| Formula | Symmetry | Functional | C 2p orbital occupancy per atom | DOS-weighted average of E − E_VBM over occupied C 2p states [eV] | O 2p orbital occupancy per atom | DOS-weighted average of E − E_VBM over occupied O 2p states [eV] | S 3p orbital occupancy per atom | DOS-weighted average of E − E_VBM over occupied S 3p states [eV] |
|---|---|---|---|---|---|---|---|---|
| C₂₄H₂₄MnN₆O₈S₂ | P1̄ | r2SCAN+rVV10 | 2.8 | -5.58 | 4.9 | -5.11 | 1.3 | -8.08 |